Calculated properties

## subsurface interstitial B under the Al(111) surface, 2.0 B atoms/nm², most stable site 2.15 to 4.3 Å deep
r2SCAN+rVV10 on rescaled rev-vdW-DF2 geometries results
remark: the same calculation in rev-vdW-DF2 missed its lab check on pure metals
incorporation energy of B with μ_B = E(BH<sub>3</sub>) − 3/2 E(H<sub>2</sub>) (gas-phase molecules, negative when exothermic): 0.28 eV